| formula | space group | case | method | remark | result |
|---|---|---|---|---|---|
| Mg$_{3}$Zn$_{4}$S$_{2}$Se$_{5}$ | R3m, No. 160 | applied [1-100]–[0001] shear of +2.25% | PET-OMAD-S (machine-learned potential) | - | energy difference ΔE with respect to the unstrained lattice 0.625 meV/atom; tangential stress 0.385 GPa |
| WMoTe$_{4}$ | C2/m, No. 12 | uniaxial strain ∥ [010]: -0.75% | TASK | - | calculated lowest direct band-gap energy E$_{dir}$ 1.192 eV |
| Al$_{4}$PAs$_{3}$ | R3m, No. 160 | +3% biaxial strain in (0001), no Poisson relaxation | PBEsol | - | energy difference ΔE with respect to the unstrained lattice 20.91 meV/atom; mean biaxial stress (tension positive) 4.839 GPa |
| LiCuO2 | P3m1 | - | MACE-MPA-0 (machine-learned potential) | - | E$_{f}$ -1.11 eV atom⁻¹ |
| Hf3ZrC3P | Pmmm | - | MACE-MPA-0 (machine-learned potential) | - | bulk modulus B$_{0}$ 203 GPa |
| InGaSeTe | P3m1, No. 156 | - | rev-vdW-DF2 | - | E$_{f}$ -0.37 eV atom⁻¹ |
| AgNiAl | R3m, No. 160 | - | EAM (force field) | doubtful: it relaxed to a cell whose proportions differ from the given one's by over 8% | isotropic shear modulus μ (Hill approximation) 34.10 GPa; isotropic Young's modulus in the Voigt–Reuss–Hill (VRH) scheme 92.90 GPa; elastic modulus C$_{11}$ 171.1 GPa; elastic modulus C$_{12}$ 100.5 GPa; elastic modulus C$_{13}$ 78.91 GPa; elastic modulus C$_{33}$ 157.5 GPa |
| Mg$_{2}$Cd$_{2}$I$_{5}$Cl$_{3}$ | - | two-dimensional (2D) nanosheet, +4% equibiaxial in-plane strain | LAK | - | conduction band minimum below the vacuum level 3.65 eV |